Computed values

r2SCAN meta-GGA run on Ni3AgN in Pm-3m, no. 221, (001) biaxial strain, ε = +3% finished: net moment = 0.25 μB/atom
HSE06 hybrid DFT run on TaV2MoO6 in R3, no. 146 (remark: doubtful) finished: net moment = 0.30 μB/atom
HSE06 hybrid DFT run on CoNiCu in P4mm, no. 99 finished: net moment = 0.92 μB/atom
DFT (PBEsol) run on Rb2CrF5 in P4/mmm, no. 123 finished: net moment = 0.00 μB/atom
DFT-LDA run on SrFe2Sb2 in P-3m1, no. 164, fixed SrMn2Sb2 cell finished: net moment = 0.84 μB/atom
rMS-RPBEl run on PdNi2 in Fmmm, no. 69 finished: net moment = 0.57 μB/atom
OFR2 run on Mg2NiO3 in Immm, no. 71 finished: net moment = 0.00 μB/atom
rev-vdW-DF2+SOC run on NbAl2Mn3 in P4/mmm, on the lattice of HfAl2Mn3 (remark: doubtful: the result may owe much to the strain of another method's geometry) finished: net moment = 1.00 μB/atom